{"compound": "BaAuO2", "space_group": "R-3m", "system": "(11-20) surface, 8.4 Å film", "method": "r2SCAN+D4", "remark": "doubtful: it includes the strain energy of another functional's geometry", "E_surf [J/m²]": 0.48}
{"compound": "Zr2Rh2Ag", "space_group": "P4/mbm, tetragonal", "system": "(100) face, 3.7 Å thick layer", "method": "WC", "remark": "doubtful: it includes the strain energy of another functional's geometry", "E_surf [J/m²]": 2.09}
{"compound": "Cd3S2Se", "space_group": "Fdd2, orthorhombic", "system": "(010) face, 18.8 Å thick layer", "method": "hybrid DFT (HSE06)", "E_surf [J/m²]": 0.35}
{"compound": "Sc5Ag4Al", "space_group": "P4/mmm, tetragonal", "system": "(110) face, 4.8 Å thick layer", "method": "PET-MAD-S 1.6 (machine-learned potential)", "E_surf [J/m²]": 1.28}
{"compound": "MgHg2SSe2", "space_group": "Cmc21, orthorhombic", "system": "(010) face, 7.3 Å thick layer", "method": "PET-OMat-S (machine-learned potential)", "E_surf [J/m²]": 0.21}
{"compound": "YHfN2", "space_group": "R-3m, rhombohedral", "system": "(11-20) face, 6.5 Å thick layer", "method": "DFT-PBEsol", "E_surf [J/m²]": 2.66}
{"compound": "Ca3AgGa3Sn2", "space_group": "P-62m, hexagonal", "system": "(10-10) face, 12.5 Å thick layer", "method": "DFT-PBEsol", "E_surf [J/m²]": 0.83}
{"compound": "Mg2ScZn", "space_group": "I4/mmm", "system": "(100) surface, 9.0 Å film", "method": "r2SCAN+D3(BJ)", "remark": "doubtful: it includes the strain energy of another functional's geometry", "E_surf [J/m²]": 1.32}
{"compound": "Ga5P3As2", "space_group": "Imm2", "system": "(010) surface, 9.8 Å film", "method": "MACE-MPA-0 (machine-learned potential)", "E_surf [J/m²]": 0.58}
{"compound": "Rb4OBr2", "space_group": "I4/mmm", "system": "(100) surface, 8.1 Å film", "method": "LAK", "remark": "doubtful: it includes the strain energy of another functional's geometry", "E_surf [J/m²]": 0.20}
{"compound": "FeZn2", "space_group": "Cmcm, orthorhombic", "system": "(001) face, 10.5 Å thick layer", "method": "r2SCAN+rVV10", "remark": "doubtful: it includes the strain energy of another functional's geometry", "E_surf [J/m²]": 1.64}
{"compound": "Ti7Sn4", "space_group": "R-3m, rhombohedral", "system": "(10-11) face, 14.3 Å thick layer", "method": "DFT-PBEsol", "E_surf [J/m²]": 1.79}
{"compound": "RhNi4Cu4", "space_group": "I4/mmm, tetragonal", "system": "(110) face, 10.7 Å thick layer", "method": "DFT (r2SCAN)", "E_surf [J/m²]": 1.98}
{"compound": "wurtz-stannite Ag2ZnSiS4", "system": "(110) face, 10.0 Å thick layer", "method": "r2SCAN+SOC", "remark": "doubtful: it includes the strain energy of another functional's geometry", "E_surf [J/m²]": 0.25}
{"compound": "SrHOI", "space_group": "P63mc, hexagonal", "system": "(11-20) face, 6.3 Å thick layer", "method": "DFT-PBEsol", "E_surf [J/m²]": 0.34}
{"compound": "NbW2Mo3", "space_group": "Cmmm", "system": "(010) surface, 4.7 Å film", "method": "HISS", "remark": "doubtful: it includes the strain energy of another functional's geometry", "E_surf [J/m²]": 4.79}
{"compound": "Ir8Ni", "space_group": "I4/mmm, tetragonal", "system": "(110) face, 11.4 Å thick layer", "method": "DFT-PBEsol", "E_surf [J/m²]": 3.25}
{"compound": "KNaGdTaO5", "space_group": "P4/nmm", "system": "(100) surface, 5.6 Å film", "method": "MACE-MPA-0 (machine-learned potential)", "E_surf [J/m²]": 0.69}
{"compound": "inverse Heusler Mn2CoGa", "space_group": "F-43m", "system": "(110) surface, 6.0 Å film", "method": "hybrid DFT (HSE06)", "remark": "doubtful: it includes the strain energy of another functional's geometry", "E_surf [J/m²]": 1.28}
{"compound": "Pd2CuSn4", "space_group": "R-3m, rhombohedral", "system": "(10-11) face, 3.7 Å thick layer", "method": "PET-OMat-S (machine-learned potential)", "E_surf [J/m²]": 0.60}
{"compound": "CuIn6Sb2", "space_group": "P-62m", "system": "(10-10) surface, 6.8 Å film", "method": "BEEF-vdW", "remark": "doubtful: it includes the strain energy of another functional's geometry", "E_surf [J/m²]": 0.29}
{"compound": "SrTaIr", "space_group": "P4/nmm, tetragonal", "system": "(100) face, 11.3 Å thick layer", "method": "DFT (r2SCAN)", "E_surf [J/m²]": 1.47}
{"compound": "La4Te3S", "space_group": "R-3m, rhombohedral", "system": "(11-20) face, 10.9 Å thick layer", "method": "DFT-PBEsol", "E_surf [J/m²]": 0.86}
{"compound": "MgCd2S3", "space_group": "Immm, orthorhombic", "system": "(010) face, 10.7 Å thick layer", "method": "MACE-MPA-0 (machine-learned potential)", "E_surf [J/m²]": 0.29}
{"compound": "Ni3Sn2Sb2", "space_group": "Cm, monoclinic", "system": "(010) face, 6.0 Å thick layer", "method": "DFT (r2SCAN)", "E_surf [J/m²]": 0.96}
{"compound": "Rh3NiGa2", "space_group": "P4/mmm, tetragonal", "system": "(110) face, 4.2 Å thick layer", "method": "DFT-PBEsol", "E_surf [J/m²]": 1.84}
{"compound": "CaPdCuGa2", "space_group": "I-4m2, tetragonal", "system": "(100) face, 6.4 Å thick layer", "method": "DFT (r2SCAN)", "E_surf [J/m²]": 1.09}
{"compound": "VRh4Pt4", "space_group": "I4/mmm", "system": "(110) surface, 11.5 Å film", "method": "HISS", "remark": "doubtful: it includes the strain energy of another functional's geometry", "E_surf [J/m²]": 2.21}
{"compound": "Ti4AuAsN2", "space_group": "P-6m2, hexagonal", "system": "(11-20) face, 4.6 Å thick layer", "method": "DFT (r2SCAN)", "E_surf [J/m²]": 1.82}
{"compound": "BaSrZn2Sn2", "space_group": "P-3m1, trigonal", "system": "(11-20) face, 6.9 Å thick layer", "method": "optPBE-vdW", "remark": "doubtful: it includes the strain energy of another functional's geometry", "E_surf [J/m²]": 0.80}
{"compound": "KRhF6", "space_group": "R-3m, rhombohedral", "system": "(11-20) face, 7.5 Å thick layer", "method": "DFT (r2SCAN)", "E_surf [J/m²]": 0.11}
{"compound": "TiMoC", "space_group": "I41md, tetragonal", "system": "(110) face, 4.5 Å thick layer", "method": "hybrid DFT (HSE06)", "remark": "doubtful: it includes the strain energy of another functional's geometry", "E_surf [J/m²]": 2.88}